First-principles data

Q: What does BEEF-vdW give for a Ca_{Na} center in Fr2NaAlCl6 [Fm-3m] (1 in 4)?
A: The substitution energy is 0.4 eV.

Task: estimate the rMS-RPBEl result for a Ge_{Sb} center (site 3 of 3) in InAl5As3Sb3 [P3m1] (1 in 9) (remark: doubtful).
Answer: substitution energy 0.5 eV

Q: What does PET-MAD-S 1.6 (machine-learned potential) give for La substituting for Y in CrB-type YSi [Cmcm] (1 in 16)?
A: The substitution energy is 0.4 eV.

Q: What does AM05 give for Ti substituting for V in VW [Pm-3m] (1 in 16) (remark: doubtful: it includes the strain energy of another functional's geometry)?
A: The substitution energy is 0.5 eV.